Computed values

With PBEsol, we obtain for LiSrSnGe (Cmcm) a phonon-limited electrical resistivity at 300 K in the lowest-resistivity direction of 17.53 uOhm cm, a ρ_max/ρ_min over crystal directions of 8.09, a phonon contribution to the electrical resistivity at 77 K (Ziman formula) of 4.92 uOhm cm, a phonon-limited (1/ρ)(dρ/dT) at T = 300 K of 0.35 % per K, a Drude scattering time τ at 300 K of 8.3 fs and a plasma frequency (PBEsol) of 4.87 eV. Calculations on Ca2Pd (I4/mmm) with r²SCAN yield a phonon-limited electrical resistivity at 300 K in the lowest-resistivity direction of 7.51 uOhm cm, a ρ_max/ρ_min over crystal directions of 1.36, a phonon contribution to the resistivity at 77 K (Ziman formula, r2SCAN meta-GGA) of 1.84 uOhm cm, a phonon-limited (1/ρ)(dρ/dT) at T = 300 K from r2SCAN of 0.347 % per K, a r2SCAN Drude scattering time τ at 300 K of 30.6 fs and an unscreened plasma frequency ω_p from the r²SCAN functional of 4.19 eV. Calculations on hexagonal LaMgCu (P-62m, no. 189) with PBEsol yield a phonon-limited electrical resistivity at 300 K in the lowest-resistivity direction of 59.92 uOhm cm, a ρ_max/ρ_min over crystal directions of 1.73, a phonon contribution to the electrical resistivity at 77 K (Ziman formula) of 17.77 uOhm cm, a phonon-limited (1/ρ)(dρ/dT) at T = 300 K of 0.34 % per K, a Drude scattering time τ at 300 K of 5.7 fs and a plasma frequency (PBEsol) of 3.21 eV. With PBEsol, we obtain for B2 HoZn a phonon-limited electrical resistivity at 300 K in the lowest-resistivity direction of 70.81 uOhm cm, a ρ_max/ρ_min over crystal directions of 1.00, a phonon contribution to the electrical resistivity at 77 K (Ziman formula) of 14.13 uOhm cm, a phonon-limited (1/ρ)(dρ/dT) at T = 300 K of 0.346 % per K, a Drude scattering time τ at 300 K of 4.0 fs and a plasma frequency (PBEsol) of 4.15 eV. Calculations on tetragonal LiYSb2 (P4/nmm, no. 129) with PBEsol yield a phonon-limited electrical resistivity at 300 K in the lowest-resistivity direction of 18.20 uOhm cm, a ρ_max/ρ_min over crystal directions of 6.45, a phonon contribution to the electrical resistivity at 77 K (Ziman formula) of 4.49 uOhm cm, a phonon-limited (1/ρ)(dρ/dT) at T = 300 K of 0.36 % per K, a Drude scattering time τ at 300 K of 10.9 fs and a plasma frequency (PBEsol) of 4.20 eV. With PBEsol, we obtain for beta′-AgZn (Pm-3m, no. 221) a phonon-limited electrical resistivity at 300 K in the lowest-resistivity direction of 5.27 uOhm cm, a ρ_max/ρ_min over crystal directions of 1.00, a phonon contribution to the electrical resistivity at 77 K (Ziman formula) of 1.12 uOhm cm, a phonon-limited (1/ρ)(dρ/dT) at T = 300 K of 0.344 % per K, a Drude scattering time τ at 300 K of 10.2 fs and a plasma frequency (PBEsol) of 9.54 eV. Calculations on tetragonal CaRhGeH (P4/nmm, no. 129) with PBEsol yield a phonon-limited electrical resistivity at 300 K in the lowest-resistivity direction of 16.36 uOhm cm, a ρ_max/ρ_min over crystal directions of 2.21, a phonon contribution to the electrical resistivity at 77 K (Ziman formula) of 2.99 uOhm cm, a phonon-limited (1/ρ)(dρ/dT) at T = 300 K of 0.38 % per K, a Drude scattering time τ at 300 K of 23.5 fs and a plasma frequency (PBEsol) of 3.22 eV. With PBEsol, we obtain for hexagonal TiMoB4 (P6/mmm, no. 191) a phonon-limited electrical resistivity at 300 K in the lowest-resistivity direction of 13.46 uOhm cm, a ρ_max/ρ_min over crystal directions of 1.43, a phonon contribution to the electrical resistivity at 77 K (Ziman formula) of 1.46 uOhm cm, a phonon-limited (1/ρ)(dρ/dT) at T = 300 K of 0.44 % per K, a Drude scattering time τ at 300 K of 8.1 fs and a plasma frequency (PBEsol) of 6.37 eV. With r²SCAN, we obtain for hexagonal Pt2InSb (P-6m2, no. 187) a phonon-limited electrical resistivity at 300 K in the lowest-resistivity direction of 7.67 uOhm cm. Calculations on trigonal SrAlSi2 (P-3m1, no. 164) with PBEsol yield a phonon-limited electrical resistivity at 300 K in the lowest-resistivity direction of 39.00 uOhm cm, a ρ_max/ρ_min over crystal directions of 4.05, a phonon contribution to the electrical resistivity at 77 K (Ziman formula) of 6.10 uOhm cm, a phonon-limited (1/ρ)(dρ/dT) at T = 300 K of 0.39 % per K, a Drude scattering time τ at 300 K of 11.1 fs and a plasma frequency (PBEsol) of 2.91 eV. Calculations on trigonal Sc4SnCN2 (P3m1, no. 156) with PBEsol yield a phonon-limited electrical resistivity at 300 K in the lowest-resistivity direction of 19.18 uOhm cm, a ρ_max/ρ_min over crystal directions of 115.43 and a line resistivity at 8 nm linewidth and 300 K (square cross-section) of 28.8 uOhm cm. With PBEsol, we obtain for hexagonal ZrP (P63/mmc) a phonon-limited electrical resistivity at 300 K in the lowest-resistivity direction of 21.79 uOhm cm, a ρ_max/ρ_min over crystal directions of 1.55, a phonon contribution to the electrical resistivity at 77 K (Ziman formula) of 2.73 uOhm cm, a phonon-limited (1/ρ)(dρ/dT) at T = 300 K of 0.39 % per K, a Drude scattering time τ at 300 K of 20.4 fs and a plasma frequency (PBEsol) of 3.12 eV. Calculations on hexagonal Zr3Ti3NiTe2 (P-62m, no. 189) with PBEsol yield a phonon-limited electrical resistivity at 300 K in the lowest-resistivity direction of 24.43 uOhm cm, a ρ_max/ρ_min over crystal directions of 14.15, a phonon contribution to the electrical resistivity at 77 K (Ziman formula) of 9.22 uOhm cm, a phonon-limited (1/ρ)(dρ/dT) at T = 300 K of 0.37 % per K, a Drude scattering time τ at 300 K of 11.9 fs and a plasma frequency (PBEsol) of 2.53 eV. With r²SCAN, we obtain for hexagonal Li5Cd (P-62m, no. 189) a phonon-limited electrical resistivity at 300 K in the lowest-resistivity direction of 12.92 uOhm cm.